DFT results

Calculations on Al on C's site next to Al on C's site in C in Fd-3m (charge +1, spin 1/2, about Cs symmetry, nucleus: Al with 6 C at 1.86 to 2.30 Å and 1 Al at 2.19 Å, part of the defect, 1.94 Å from the atom with the most spin) with DD-PBE0 on HSE06 geometries (remark: the isotropic part lacks core polarization) yield an a<sub>iso</sub>(²⁷Al) of -61.1 MHz and a ²⁷Al dipolar hyperfine coupling b (A<sub>∥</sub> = a<sub>iso</sub> + 2b) of 14.2 MHz.
With r2SCAN on HSE06 geometries, we obtain for Ru on Al's site in wurtzite AlN in P63mc (charge 0, spin 1/2, about C1 symmetry, nucleus: Al with 4 N at 1.88 to 1.91 Å, 3.21 Å from the atom with the most spin) (remark: the isotropic part lacks core polarization) an a<sub>iso</sub>(²⁷Al) of 11.0 MHz and a ²⁷Al dipolar hyperfine coupling b (A<sub>∥</sub> = a<sub>iso</sub> + 2b) of 0.79 MHz.
With r2SCAN on HSE06 geometries, we obtain for Ca on Al's site next to interstitial Cu in alpha-Al2O3 in R-3c (charge -1, spin 1/2, about C3 symmetry, nucleus: Al with 3 O at 1.78 Å and 1 Cu at 2.14 Å, with the most spin) (remark: this charge is never the stable one; the isotropic part lacks core polarization) an a<sub>iso</sub>(²⁷Al) of 1079 MHz and a ²⁷Al dipolar hyperfine coupling b (A<sub>∥</sub> = a<sub>iso</sub> + 2b) of 34.1 MHz.
With PBEsol on HSE06 geometries, we obtain for a nearest-neighbor Mg<sub>Ga</sub>–Al<sub>Ga</sub> pair in GaN (gallium mononitride) (charge 0, spin 1/2, about C1 symmetry, nucleus: Al with 4 N at 1.85 to 1.91 Å, part of the defect, 3.8 Å from the atom with the most spin) (remark: may not be the lowest state of this charge; not fully relaxed; the cell is far too small for this state; not a gapped ground state in this method; the isotropic part lacks core polarization) an a<sub>iso</sub>(²⁷Al) of -2.56 MHz and a ²⁷Al dipolar hyperfine coupling b (A<sub>∥</sub> = a<sub>iso</sub> + 2b) of 0.10 MHz.
Calculations on a nearest-neighbor S<sub>O</sub>–Al<sub>Si</sub> pair in low quartz (silicon(IV) oxide) (charge +2, spin 1/2, about C1 symmetry, nucleus: Al with 4 O at 1.66 to 1.92 Å and 1 Si at 2.62 Å, part of the defect, 3.57 Å from the atom with the most spin) with PBEsol on HSE06 geometries (remark: the isotropic part lacks core polarization) yield an a<sub>iso</sub>(²⁷Al) of -1.41 MHz and a ²⁷Al dipolar hyperfine coupling b (A<sub>∥</sub> = a<sub>iso</sub> + 2b) of 0.49 MHz.
Calculations on a nearest-neighbor Ga<sub>In</sub>–Al<sub>In</sub> pair in c-diindium trioxide (charge +1, spin 1/2, on the In site with 6 O at a mean 2.18 Å and the In site with 6 O at a mean 2.19 Å, about C1 symmetry, nucleus: Al with 6 O at 1.91 to 2.05 Å, part of the defect, 1.96 Å from the atom with the most spin) with HSE06 (remark: the isotropic part lacks core polarization) yield an a<sub>iso</sub>(²⁷Al) of -21.8 MHz and a ²⁷Al dipolar hyperfine coupling b (A<sub>∥</sub> = a<sub>iso</sub> + 2b) of 1.02 MHz.